Computed values

hydrogen interstitial close to the amorphous ZrO2/amorphous Al2O3 interface, 1.6 Å inside a-ZrO2 from interface 2, coordinated by 1 O (q = +1) or 2 Zr (q = -1) by HSE06 hybrid DFT (remark: one site in one model; its depth differs with its charge; this method missed its lab check) -> thermodynamic transition level ε(+1/-1) relative to the valence band maximum of amorphous ZrO2 3.56 eV, depth of the (+1/-1) defect level below the conduction band edge of amorphous ZrO2 1.51 eV, thermodynamic transition level ε(+1/-1) relative to the valence band maximum of amorphous Al2O3 3.17 eV, depth of the (+1/-1) defect level below the conduction band edge of amorphous Al2O3 2.27 eV